HISS predicts that the (V_N + F) complex near the h-BN/monolayer-MoS2 interface (1.8 Å into the h-BN from interface 1) (remark: one site in one model; includes a wider rearrangement of the stack; its depth differs with its charge; not checked against measurements) has a binding energy (positive if bound) relative to a free F atom (Fermi level at the CBM of monolayer MoS2) of 5.18 eV.